Simulation summary

At the r²SCAN level, an O atom (bonded to 3 In; 3.20 Å from the defect) at an O vacancy (charge +2; the missing O was bonded to 2 In and 1 Ga; nearest metals In at 2.3 Å, Ga at 2.9 Å, In at 3.0 Å, Ga at 3.7 Å and Ga at 3.8 Å) in amorphous InGaZnO4 (a-InGaZnO4) (remark: such values missed their lab check; a learned potential made the glass; the sign means little, as η is near 1) shows a ¹⁷O quadrupolar coupling constant C_Q of 4.33 MHz and an EFG asymmetry parameter η of 0.94.